First-principles data

Formula	Symmetry	System	Method	Remark	Result
α-cristobalite SiO2(101) with 2.4 OSiMe3 and 2.4 OH per nm²	-	Ga atom (bonded to 3 Cl, and to O of the surface) of intact adsorbed GaCl3, coverage 0.61 per nm²	r2SCAN ΔSCF on r2SCAN+rVV10 geometries	its lab check passed, but had no case like this; one of several forms of this termination; its calibration, in a metal, may not carry over	Ga 2p3/2 core-level binding energy (CLBE, from the surface's pre-adsorption vacuum level, aligned to one measured peak) 1123.91 eV
bare anatase TiO2(101)	-	O atom (bonded to C, and to Ti of the surface) of intact adsorbed acetone, coverage 0.86 per nm²	HSE06 ΔSCF on r2SCAN+rVV10 geometries	not checked against measurements	core-level O 1s binding-energy shift (relative to O bonded to C in gaseous acetone) 0.54 eV
rearranged form of bare β-Ga2O3(010), then modified (O replaced by 2 Cl: 0.7 per nm²)	-	recoil ejection of Cl from the surface, kick along the outward normal to the Cl atom, which has 2 Cl-Ga bonds to the surface and is outermost, 1.37 nm² cell at 0 K	DFT-r2SCAN	-	average Cl-Ga bond length to the surface before the kick 2.38 Å; pre-recoil Bader charge Q_B of the Cl that receives the kick -0.57 e; average Bader charge on the bonded Ga neighbours prior to recoil 1.85 e
the reaction CH3CH2OH* → CH3CHOH* + H* on Ru(0001) precovered with 4.9 C2H5 per nm²	-	1.02 nm² cell	RPBE//rev-vdW-DF2	the layer has a lower arrangement that the search missed; the barrier may be too high, as the path starts above the reactants' lowest state; the search may have missed a lower arrangement of the layer; the reactant is unbound in this method, so this means little	E_TS − E_IS, with the adsorbed reactant as initial state 1.44 eV
amorphous Ga-Zn oxide (Ga:Zn = 1:2)	-	Ga atom (bonded to 4 O; 2.61 Å from the defect) at interstitial H (charge -1; as a hydroxyl; nearest metals Ga at 2.3 Å, Zn at 2.4 Å, Ga at 2.6 Å, Ga at 2.7 Å and Zn at 2.8 Å)	HSE06 on r2SCAN geometries	such values missed their lab check; a learned potential made the glass; it may ionize in a larger cell; metals trap two of the electrons, and in HSE06 such forms are almost never as stable as charge +1	nuclear quadrupole coupling constant C_Q of ⁷¹Ga 23.5 MHz
wurtzite GaN	P63mc	Sn on Ga's site next to a vacancy of Ga, charge 0, spin 1, about Cs symmetry, nucleus: N with 3 Ga at 1.92 to 1.93 Å, with the most spin, mean of 2 alike	DD-PBE0 on HSE06 geometries	-	¹⁴N isotropic hyperfine coupling constant 17.0 MHz; nitrogen-14 anisotropic hyperfine parameter (A∥ − a)/2 19.0 MHz; ¹⁴N nuclear quadrupole coupling constant 4.05 MHz; Voronoi spin population of the atom 0.834 electrons
Ta4N3	I4/mmm	Mn on Ta's site, vacancy-ordered rock-salt structure, the lowest of the inequivalent sites	PBEsol on r2SCAN geometries	not checked against measurements	dissolution energy of Mn with elemental bulk Mn and Ta as reference states 1.56 eV
gas-phase protolysis TaH3Cp2 + HCOOH → TaH3(HCOO)Cp + CpH	-	-	r2SCAN-D4//ωB97X-D3(BJ)	the same calculation in ωB97M-V missed its lab check on activation energies; part of the path wasn't followed, so the barrier may be higher	enthalpy of activation at 298 K (singlet pathway, from separated reactants) 125.3 kJ/mol
gaseous boron trifluoride (BF3)	-	B atom (bonded to 3 F), in the isolated-molecule limit	all-electron r2SCAN ΔSCF on r2SCAN+rVV10 geometries	-	B 1s core-level shift with respect to B bound to 3 Cl atoms in gaseous BCl₃ 2.73 eV
HI on the Si-terminated RhSi(011) surface (MnP type, axes b < a < c) with a precoverage of 8.8 I per nm²	-	lateral cell area: 1.58 nm²	rev-vdW-DF2	-	sum of net atomic Bader charges over the adsorbate -0.03 e; Δφ on adsorption 0.10 eV; highest adsorbate normal-mode frequency (harmonic approximation) 1958 cm^-1
subsurface interstitial F under the Si-terminated hexagonal MoSi2(10-11) surface	-	1.4 F atoms/nm², most stable site up to 2.15 Å deep	rev-vdW-DF2	-	maximum host-atom displacement 0.97 Å; deformation energy E_def of the host lattice 2.88 eV
F-43m SiGe with [Mn_Si] = 1.5×10²¹ cm⁻³ (6.25% of Si sites)	-	ordered alloy, periodic dopants in charge state q = 0, undoped lattice parameters from r2SCAN, w/o SOC	DFT-r2SCAN	not checked against measurements; its carriers are neither clearly free nor bound; the valence band edge is ill-defined	ΔE_VBM (doped − undoped, lowest sublevel, maj. spin) -0.606 eV; spectral weight of the lowest component of the split valence band maximum in the majority-spin channel 39 %; energy of the second-lowest majority-spin VBM-derived level relative to the undoped VBM 0.782 eV; spectral weight of the second-lowest VBM-derived level (majority spin) 55 %
bare (111) slab of bixbyite-phase In₂O₃	-	Cl atom (in Cl3Ti; bonded to Ti; one of 2 alike) of reacted TiCl4 (split into Cl3Ti (on In and O) and Cl (on In)), coverage 0.56 × 10¹⁴ cm⁻²	PBEsol ΔSCF on r2SCAN+rVV10 geometries	its lab check passed, but had no case like this; other products may be lower	Cl 2p3/2 core-level binding energy (CLBE, from the surface's pre-adsorption vacuum level, aligned to one measured peak) 203.53 eV
O at an interstitial site in amorphous In-Ga-Zn oxide (In:Ga:Zn = 10:1:1 at. ratio)	-	charge -2, as an oxide ion, with O bonded to Zn at 2.04 Å, In at 2.16 Å, In at 2.30 Å, In at 2.40 Å	DFT-r2SCAN	a learned potential made the glass	highest harmonic LVM wavenumber of the defect in a rigid host 438 cm^-1; atoms-in-molecules (AIM) charge on that oxygen atom -1.29 e
dissociation step *Al(CH₃)₃ → *Al(CH₃)₂ + *CH₃ on I/Mo(110) with 5.3 I atoms per nm² already on the surface	-	lateral cell area: 1.12 nm²	r2SCAN+rVV10//rev-vdW-DF2	the same calculation in rev-vdW-DF2 missed its lab check on clean surfaces' barriers; getting through the layer probably has a higher barrier; DFT didn't follow the whole path; the top lies below the separated reactants or products	E_TS − E_IS, with the adsorbed reactant as initial state -0.04 eV; saddle-point energy with respect to the gaseous reactant -0.58 eV
the gas-phase protolysis NiCp(NO) + CH3OH → Ni(CH3O)(NO) + CpH	-	-	r2SCAN-D4//ωB97X-D3(BJ)	the same calculation in ωB97M-V missed its lab check on transition metals' reaction enthalpies; spin-contaminated	heat of reaction ΔH at 298 K 129.0 kJ/mol